Calculated properties

GaN, F–Mn complex (F_N–Mn_Ga), charge +2, spin 2, about Cs symmetry, nucleus: Ga with 4 N at 1.94 to 1.98 Å, 3.14 Å from the atom with the most spin, mean of 2 alike / PBEsol on HSE06 geometries / e²qQ/h for ⁶⁹Ga 10.0 MHz / Voronoi spin population of the atom 0.012 electrons
monoclinic Ga2O3, Be–Mg complex (Be_Ga–Mg_Ga), charge -1, spin 1/2, on the Ga site with 4 O at a mean 1.84 Å and the Ga site with 6 O at a mean 2.00 Å, about C1 symmetry, nucleus: Ga with 4 O at 1.81 to 1.91 Å, 1.91 Å from the atom with the most spin / r²SCAN on HSE06 geometries / e²qQ/h for ⁶⁹Ga 26.3 MHz / Voronoi spin population of the atom -0.008 electrons
alpha-Al2O3 [No. 167], Ga–La complex (Ga_Al–La_Al), charge +2, spin 1, about C1 symmetry, nucleus: Ga with 5 O at 1.82 to 2.13 Å, part of the defect, 2.37 Å from the atom with the most spin / PBEsol on HSE06 geometries / e²qQ/h for ⁶⁹Ga 28.1 MHz / Voronoi spin population of the atom -0.001 electrons